Computed values

* TaNbMnB4 (space group Imm2), (010) surface, 6.4 Å film: r²SCAN (remark: doubtful) surface energy 3.48 J/m2
* Pt-Pd compound PtPd3 (space group P-6m2), (11-20) slab, 6.8 Å thick film: EAM (force field) surface energy 2.00 J/m2
* MgAg3Zn3 (space group P63/m), (0001) surface, 9.0 Å film: r²SCAN+D4 surface energy 1.08 J/m2
* scheelite-type CaMoO4 (space group I41/a), (101) surface, 4.7 Å film: HSE06 surface energy 0.37 J/m2
* CrB-type YGe, (100) slab, 8.5 Å thick film: PBEsol surface energy 1.70 J/m2
* SrSiAs2O8 (space group C2/m), (100) surface, 3.9 Å film: HSE06 (remark: doubtful: it includes the strain energy of another functional's geometry) surface energy 2.01 J/m2
* VTlF2 (vanadium thallium fluoride) (space group R-3m), (11-20) slab, 9.8 Å thick film: r²SCAN+D3(BJ)-ATM (remark: doubtful: it includes the strain energy of another functional's geometry) surface energy 0.72 J/m2
* HfZrCS (space group R3m), (11-20) slab, 8.4 Å thick film: r²SCAN+rVV10 surface energy 2.68 J/m2